(110) InRu4Hf5 surface (space group #123), film thickness 9.0 Å by PBEsol => surface energy σ 2.16 J/m²
(100) Cu3TiHf surface (space group #129), film thickness 9.5 Å by mBEEF (remark: doubtful: it includes the strain energy of another functional's geometry) => surface energy σ 2.04 J/m²
(001) Al12Re surface (space group #204), film thickness 3.7 Å by LDA (remark: doubtful: it includes the strain energy of another functional's geometry) => surface energy σ 1.52 J/m²
(10-10) Ag2Pt3 surface (space group #164), film thickness 9.5 Å by HSE06 (remark: doubtful: it includes the strain energy of another functional's geometry) => surface energy σ 1.56 J/m²